HCOO adsorbed on CH2CHCH2-precovered Ir(111) with 2.9 CH2CHCH2 per nm², 1.03 nm² cell by rev-vdW-DF2 => shortest bond from adsorbate O to surface Ir 2.13 Å, longest O-C bond length within the adsorbate 1.27 Å, C-H bond length within the adsorbate 1.11 Å